Simulation summary

With r2SCAN, we obtain for a Ta6Mo(001) slab (space group C2/m, #12) (t_film = 21.7 Å) (remark: doubtful: it includes the strain energy of another functional's geometry) a surface energy σ of 2.97 J/m2.

With PBE, we obtain for MnCoBi3Sb (space group Pm, #6) a DOS near EF (about ±0.4 eV) of 0.637 states/eV per atom, a spin polarisation in the vicinity of the Fermi level of -16.11 % and a largest local spin magnetic moment μ_spin of 3.006 μB.

Calculations on the (010) surface of InGa2P3 (space group Imm2) (17.7 Å film) with PBEsol yield an electron affinity of 4.48 eV.

With r²SCAN+rVV10, we obtain for a neutral Mg monovacancy (site 2 of 4) in Mg7ZnS8 (space group Cmmm, #65) (32 atoms per supercell) (remark: doubtful: the moment doesn't fit the electron count, so bands are partly filled on this k-mesh) a M_tot per cell of 1.574 μB and a largest local spin magnetic moment μ_spin of 0.146 μB.

Calculations on a FeCo2Ni3(110) slab (space group P4mm, #99) (t_film = 6.9 Å) with PBEsol yield a surface energy σ of 2.78 J/m2.

Calculations on ZrSeTe (space group P3m1, #156) with LDA (VWN) yield a DOS near EF (about ±0.2 eV) of 0.273 states/eV per atom and an avg. Fermi velocity vF of 4.292 10⁵ m/s.

Calculations on a scandium aluminate(11-20) slab (space group R3c, #161) (t_film = 10.2 Å) with PBE yield an electron affinity of 2.80 eV.

Calculations on a neutral N antisite on the C site in HfZr3CN3 (space group Pmmm, #47) (32 atoms per supercell) with r²SCAN+SOC yield a DOS near EF (about ±0.4 eV) of 0.293 states/eV per atom.

With MACE-MPA-0 (machine-learned potential), we obtain for Hf4Zr2C3N3 (space group C2/m, #12) a bulk modulus B of 258 GPa.

With PBE, we obtain for a rock-salt potassium fluoride(001) slab (t_film = 8.1 Å) an IP of 5.97 eV. As measured, KF (Fm-3m) has an ionisation energy of 10.44 eV (photoelectric threshold).

With PBE, we obtain for a Pd2GeSi(100) slab (space group Pmn21, #31) (t_film = 7.0 Å) a DOS near EF (about ±0.2 eV) of 0.392 states/eV per atom.

Calculations on a PbGeCSi(11-20) slab (space group R3m, #160) (t_film = 5.7 Å) with PBEsol yield a WF of 4.61 eV.